a shorted capacitor of monoclinic (P21/c) Hf0.5Zr0.5O2 (001) between Ru(0001) electrodes, 8 cation planes thick, ordered alloy, clamped to the polar phase's lattice, twofold axis a along the polar phase's long axis, hcp Ru strained to fit the film, abrupt single-domain model
functional: PBEsol on r²SCAN+rVV10 geometries
remark: not checked against measurements; the electrode is strained by up to 5.9%
out-of-plane electric field in the film (magnitude): 0.0 MV/cm

Cl⁻ production by DEA to gas-phase TiCl3Br with TiCl2Br as the neutral fragment
functional: r²SCAN-D4//ωB97X-D3(BJ)
remark: not checked against measurements
thermochemical threshold energy at 0 K: 0.59 eV

TiSi2 (titanium silicide) (space group Cmcm), Si-rich by 0.2 at.%
functional: RPBE + dilute-defect thermodynamics
remark: the same calculation in r2SCAN missed its lab check on diffusion in compounds
effective activation energy at 300 °C of diffusion by the Si vacancy, formation plus migration (along b): 2.83 eV
effective activation energy at 300 °C of diffusion by the Si interstitial, formation plus migration (along b): 4.96 eV

decomposition SiH2I* → SiHI* + H* over Ni-terminated δ-Ni2Si(100), indexed with b < a < c
functional: harmonic transition-state theory on optB88-vdW//rev-vdW-DF2
remark: the same calculation in rev-vdW-DF2 missed its lab check on barriers
log10 of the backward rate constant in s⁻¹ (300 °C, per site at unit coverages): 11.2

CaPd2Si2 (calcium palladium silicide) (space group I4/mmm), r2SCAN-optimized geometry
functional: r²SCAN + spin-orbit coupling + Boltzmann transport with a constant relaxation time
remark: the same calculation in r2SCAN missed its lab check on Hall coefficients for a constant mean free path; a component's sign depends on the scattering that is assumed
ordinary weak-field Hall coefficient at 295 K (negative if electron-like) (field along a): 1.16 ×10⁻¹⁰ m³/C
ordinary weak-field Hall coefficient at 295 K (negative if electron-like) (field along c): -0.315 ×10⁻¹⁰ m³/C
ordinary weak-field Hall coefficient at 295 K (negative if electron-like) (averaged over directions): 0.667 ×10⁻¹⁰ m³/C

bond scission of adsorbed CHNH that gives HCN* and H* on ruthenium (0001)
functional: optB88-vdW//rev-vdW-DF2
remark: not checked against measurements
reaction energy (each species adsorbed separately): 0.03 eV

clean Cu2O(111) surface, ordered monolayer of the amine C8H19N (R-NH2 → RNH2*, R = octyl), areal density 3.23 nm⁻², 1-molecule supercell
functional: optB88-vdW on rev-vdW-DF2 geometries
remark: this kind of calculation missed its lab check; such changes were mostly too negative; a non-stoichiometric surface may be more stable; includes a rearrangement of the surface
change in work function on coating (the step in the vacuum level, with no band bending): -2.48 eV

gaseous TiCl2(OMe)2, name: dichlorodimethoxotitanium
functional: ωB97X-D3(BJ)
Hirshfeld charge on the Ti atom: 0.55 e
Hirshfeld charge on each Cl atom: -0.20 e
least positive Hirshfeld charge on one methoxo ligand: -0.08 e
most positive Hirshfeld charge on one methoxo ligand: -0.07 e

amorphous InGaZnO4 generated with a cooling rate of 270 K/ps, O atom (bonded to 1 In and 2 Ga at 1.93 to 2.08 Å), melt-quench model no. 3, without defects
functional: LAK on r²SCAN geometries
remark: such values missed their lab check; a learned potential made the glass; the sign means little, as η is near 1
quadrupole coupling C_Q of ¹⁷O: -3.82 MHz

bare W(110) slab, C atom (bonded to H and 2 C, and to 3 W of the surface) of intact adsorbed Ru(EtCp)2, coverage 0.88 × 10¹⁴ cm⁻²
functional: r²SCAN ΔSCF on r²SCAN+rVV10 geometries
remark: not checked against measurements; partly dissociated, with a bond stretched by over 18%
core-level C 1s binding-energy shift (relative to C bonded to H, 2 C and Ru in gaseous Ru(EtCp)2, 1.43, 1.43 and 2.18 Å from its heavy neighbours, after adding the adsorbate-free surface's work function): -0.28 eV
initial-state part of the C 1s shift (relative to C bonded to H, 2 C and Ru in gaseous Ru(EtCp)2, 1.43, 1.43 and 2.18 Å from its heavy neighbours, after adding the adsorbate-free surface's work function): 2.22 eV
final-state (screening) part of the C 1s shift (relative to C bonded to H, 2 C and Ru in gaseous Ru(EtCp)2, 1.43, 1.43 and 2.18 Å from its heavy neighbours, after adding the adsorbate-free surface's work function): -2.50 eV

COOH(a) → CO2(a) + H(a) on the Al-terminated (001) face of θ-CuAl2
functional: harmonic transition-state theory on rev-vdW-DF2
remark: this method missed its lab check on barriers
log10 of the forward rate constant in s⁻¹ (200 °C): 5.6
log10 of the forward rate constant in s⁻¹ (300 °C): 6.9
log10 of the forward rate constant in s⁻¹ (400 °C): 7.7
log10 of the backward rate constant in s⁻¹ (300 °C, per site at unit coverages): 0.1

zinc-blende GeSi (space group F-43m), K on Ge's site
functional: HSE
remark: a further charge may be stable; a charge may not be stable
lowest stable charge: -1 e

amorphous In-Ga-Zn oxide (In:Ga:Zn = 1:1:4), Zn atom (bonded to 4 O and 1 H; to 5 O without the defect; 1.78 Å from the defect) at interstitial H (charge -1; as H on metal; nearest metals Zn at 1.6 Å, Zn at 1.8 Å, In at 2.9 Å, Zn at 3.0 Å and In at 3.3 Å)
functional: r²SCAN
remark: such values missed their lab check; a learned potential made the glass; usually not the lowest form at this charge; the sign means little, as η is near 1
quadrupole coupling C_Q of ⁶⁷Zn: -16.8 MHz
field-gradient asymmetry η: 0.90

CHNC(CH3)NC/Ir(111) adsorption system
functional: rev-vdW-DF2
net Bader charge on the adsorbate: -0.58 e
work function change on adsorption (one adsorbate per 1.03 nm²): -0.89 eV
highest harmonic wavenumber of the adsorbate: 3069 cm-1

gaseous SiH(OH), name: hydrido(hydroxo)silicon
functional: CCSD(T)//ωB97X-D3(BJ)
remark: not checked against measurements
vertical ionization energy: 9.13 eV
adiabatic ionization energy: 8.77 eV
vertical electron affinity: 0.17 eV
adiabatic electron affinity: 0.31 eV
anion vertical detachment energy: 0.38 eV

gas-phase ligand exchange MoCp(CO)2(NO) + AlH3 → MoH(CO)2(NO) + AlH2Cp
functional: ωB97X-D3(BJ)
Mo-C distance (reacting bond in the first reactant): 2.34 Å
Mo-C Mayer bond order (reacting bond in the first reactant): 1.78
Hirshfeld charge on the Mo in the first reactant: 0.36 e
Al-H distance (reacting bond in the second reactant): 1.59 Å
Al-H Mayer bond order (reacting bond in the second reactant): 0.95
Hirshfeld charge on the Al in the second reactant: 0.49 e

Mo (space group Im-3m), coherent (112) twin boundary, 2% biaxial tensile strain in the plane
functional: r²SCAN
remark: not checked against measurements
fault energy: 659 mJ/m²

diamond cubic Si (space group Fd-3m), Al on Si's site next to N on Si's site, charge -1, spin 1/2, about Cs symmetry, nucleus: Si with 4 Si at 2.36 Å, 5.87 Å from the atom with the most spin
functional: PBEsol on HSE06 geometries
net spin on the atom (in its Voronoi cell): 0.017 electrons

LaRh2P2 (space group P4/nmm), r2SCAN structure
functional: LAK + Boltzmann transport with a constant mean free path
remark: the same calculation in r2SCAN missed its lab check; so anisotropic that a polycrystal's value can lie far from the mean
apparent carrier density from the size of the mean Hall coefficient at 295 K: 1.29 ×10²² cm⁻³
Hall mobility at 295 K per nm of mean free path: 2.50 cm²/(V s)

gaseous [NbCl5]2, name: niobium pentachloride dimer
functional: ωB97X-D3(BJ)
Nb-Nb distance: 3.930 Å
shortest Nb-Cl distance: 2.245 Å

gas-phase reaction GaF(OH)2 → GaF(OH) + OH
functional: a collision-limit estimate on PBE0-D3(BJ)
remark: not checked against measurements
log10 of an upper bound on the high-pressure rate constant in s⁻¹ (200 °C): -26.2
log10 of an upper bound on the high-pressure rate constant in s⁻¹ (300 °C): -18.5
log10 of an upper bound on the high-pressure rate constant in s⁻¹ (400 °C): -13.0

Nb–N bond cleavage in NbO(OH)2-NHNbO(OH)2 (a cluster model of an oxidized niobium nitride surface) by HCl in aqueous solution, 3 additional explicit water molecules, 1 M preassociated etchant, incoming ligand binds to the metal first
functional: ωB97M-V/C-PCM//B3LYP-D4
remark: this method missed its lab check; rough, as its top isn't a saddle; the metal has fewer neighbors than in many solids, so may react far more easily than its film; the metal may hold too few waters; ωB97M-V's barriers on metals are below measured ones; forms with a further bridge, which can be much lower, were left out
Gibbs energy barrier at 25 °C (largest rise from the reactants or any minimum reached first): 27.7 kJ/mol
log10 of the Eyring rate per bond in s⁻¹ (25 °C, 1 mol/L of preassociated etchant): 7.9

H in place of O in the a-Al2O3 stack between TiN(001) electrodes, with an added 5.2 O/nm², interface 1, 1.8 Å from the electrode's outermost plane, site bonded to 2 Al and 1 Ti, 8.6×10¹³ /cm²
functional: LAK
remark: one site in one model; not checked against measurements
formation energy at the electrode's Fermi level (against H2 molecules and O2 molecules): 4.80 eV

ordered Sc0.125Al0.875N (space group Cm), ruthenium interstitial, ordered alloy
functional: HSE
remark: a lower state may be missing; less sure for a partly filled d or f shell; a charge may not be stable; the host's gap may be too narrow; this method missed its lab check
transition level above valence band (+1/0): 3.58 eV
transition level below conduction band (+1/0): 1.80 eV

2,4-dimethyl-1,3-pentadiene adsorbed on α-cristobalite SiO2(101) with 4.9 single silanols per nm², molecular adsorption, coverage 0.61 nm⁻²
functional: RPBE-D3//r²SCAN+rVV10
remark: the same calculation in r2SCAN+rVV10 missed its lab check
adsorption energy (negative if bound): -0.69 eV

a single N adatom on Ti(0001)
functional: RPBE
remark: the same calculation in r2SCAN+rVV10 missed its lab check on barriers
hopping diffusion barrier in the easiest direction: 0.614 eV

an isolated pair of neutral Ga and Se atoms, lowest electronic state found, relative to the separate atoms
functional: scalar-relativistic r²SCAN
remark: not checked against measurements
interaction energy (2 Å apart): -3.148 eV

B4C (space group Cm), chromium interstitial
functional: r²SCAN with HSE06 band edges
remark: a lower state may be missing
lowest stable charge: -2 e

CH3CH(C)CH3 on Al/Ni-terminated NiAl(110)
functional: rev-vdW-DF2
shortest bond from adsorbate C to surface Ni: 1.95 Å
shortest bond from adsorbate C to surface Al: 2.15 Å
longest C-C bond length within the adsorbate: 1.55 Å

lead interstitial in amorphous Si3N4, averaged over the lowest-energy site in each cell
functional: r²SCAN+rVV10 on r²SCAN geometries
remark: not checked against measurements; a learned potential made the glass; the guest binds to a flaw of the glass in some cells
transition level above valence band (+2/0): 1.22 eV

*CHC → *C2 + *H on the Al/Rh-terminated RhAl(110) facet
functional: optB88-vdW//rev-vdW-DF2
remark: the same calculation in rev-vdW-DF2 missed its lab check
activation barrier from the adsorbed reactant: 1.26 eV

wurtzite AlN (space group P63mc), C on N's site next to interstitial H, in its lowest form at each charge
functional: r²SCAN
remark: the pair may not be bound; not checked against measurements
lowest principal value of the elastic dipole (positive if it expands the crystal) (charge -2, Fermi level at the valence band top): 1.7 eV
middle principal value of the elastic dipole (positive if it expands the crystal) (charge -2, Fermi level at the valence band top): 16.9 eV
highest principal value of the elastic dipole (positive if it expands the crystal) (charge -2, Fermi level at the valence band top): 17.3 eV